Calculated properties

With PBE+U, we obtain for a sheet of FeGaO2Cl2 (remark: doubtful) an EA of 5.0 eV.
With PBE+D3(BJ), we obtain for an ultrathin sheet of ordered In0.5Ga0.5S (in the InGaSe2 lattice) (remark: doubtful) an EA of 4.9 eV.
With DFT-PBEsol, we obtain for an ultrathin sheet of ordered SnS1.5Se0.5 (+6% uniaxial strain along the shortest lattice vector) an EA of 5.6 eV.
Calculations on an ultrathin sheet of Pb3ICl5 with revPBE (remark: doubtful) yield an EA of 3.8 eV.